Calculated properties

PBE run on BC2N (Pmm2), +3% uniaxial strain along [010] finished: strain-induced change in total energy = 13.28 meV/atom, uniaxial stress (tension positive) = 23.48 GPa
PET-MAD-S 1.6 (machine-learned potential) run on Ti4CN (I-4m2), under biaxial strain of +1% in the (001) plane finished: strain-induced change in total energy = 3.188 meV/atom, half-trace of the in-plane stress tensor (compression negative) = 3.878 GPa
MACE-MPA-0 (machine-learned potential) run on rhombohedral double perovskite TaBiBa2O6, +2% uniaxial strain parallel to [1-100] (remark: doubtful: the cells may differ in a second way, such as a distortion that only some of them made, so their differences needn't come from the stated change) finished: strain-induced change in total energy = 1.909 meV/atom, uniaxial stress (tension positive) = 2.383 GPa
PBEsol run on SnSi2O6 (C2/c), +1% (100) biaxial strain, out-of-plane dimension fixed finished: strain-induced change in total energy = 1.560 meV/atom, half-trace of the in-plane stress tensor (compression negative) = 2.506 GPa
PBE+D3(BJ) run on AlOCl (Pmmn), +2% uniaxial strain parallel to [100] finished: strain-induced change in total energy = 3.092 meV/atom, uniaxial stress (tension positive) = 3.381 GPa
SevenNet-0 (machine-learned potential) run on MgTa2O6 (P42/mnm), +0.8% uniaxial strain along [001] finished: strain-induced change in total energy = 0.593 meV/atom, uniaxial stress (tension positive) = 2.022 GPa
PET-OMat-S (machine-learned potential) run on VTiPb2S6 (Pmm2), +1.6% (001) biaxial strain, out-of-plane dimension fixed (remark: doubtful: it relaxed to a cell whose proportions differ from the given one's by over 8%) finished: strain-induced change in total energy = 3.840 meV/atom, half-trace of the in-plane stress tensor (compression negative) = 1.508 GPa
PET-MAD-S 1.6 (machine-learned potential) run on wurtzite LiBr, -3% uniaxial strain parallel to [1-100] finished: strain-induced change in total energy = 1.260 meV/atom, uniaxial stress (tension positive) = -0.521 GPa
MACE-MPA-0 (machine-learned potential) run on monoclinic AlNbO4 (C2/m), -2.4% uniaxial strain along [100] finished: strain-induced change in total energy = 4.051 meV/atom, uniaxial stress (tension positive) = -4.431 GPa
PBE run on NbKH3 (Pm-3m), under biaxial strain of -2% in the (111) plane finished: strain-induced change in total energy = 4.653 meV/atom, half-trace of the in-plane stress tensor (compression negative) = -2.872 GPa
PET-OMat-S (machine-learned potential) run on In6Au6Zr3Hf (I-42m), under biaxial strain of -0.8% in the (001) plane finished: strain-induced change in total energy = 0.776 meV/atom, half-trace of the in-plane stress tensor (compression negative) = -0.819 GPa
EAM (force field) run on AlZr2 (I4/mcm), under biaxial strain of -1% in the (001) plane (remark: doubtful: it relaxed to a cell whose proportions differ from the given one's by over 8%) finished: strain-induced change in total energy = 1.216 meV/atom, half-trace of the in-plane stress tensor (compression negative) = -0.916 GPa
EAM (force field) run on FePtNi6 (Fm-3m), -2% biaxial strain in the (111) plane finished: strain-induced change in total energy = 11.79 meV/atom, half-trace of the in-plane stress tensor (compression negative) = -8.949 GPa
MEAM (force field) run on PdCo2 (Immm), +3% (001) biaxial strain, out-of-plane dimension fixed finished: strain-induced change in total energy = 37.40 meV/atom, half-trace of the in-plane stress tensor (compression negative) = 14.83 GPa
PET-OMAD-S (machine-learned potential) run on Pb2SiSe4 (P21/c), under biaxial strain of +0.75% in the (001) plane finished: strain-induced change in total energy = 0.268 meV/atom, half-trace of the in-plane stress tensor (compression negative) = 0.213 GPa
LDA run on Tl3VSe4 (I-43m), -4.5% biaxial strain in the (001) plane, other dimensions held finished: strain-induced change in total energy = 30.56 meV/atom, half-trace of the in-plane stress tensor (compression negative) = -4.491 GPa